At the rev-vdW-DF2 level, the reaction Ru(Me-amd)(CO)* → Ru(CO)* + Me-amd* on Ru(10-15) precovered with 11.8 O per nm² (1.35 nm² cell, Me-amd: N,N'-dimethylacetamidinate) (remark: the saddle has no imaginary mode on a rigid slab; the search may have missed a lower arrangement of the layer; DFT didn't follow the whole path) shows a Ru-N separation at the saddle point for the dissociating bond of 2.98 angstrom, a Bader charge on the adsorbate in the transition state (net) of 0.69 e and a ZPE difference between transition state and initial state of 0.02 eV.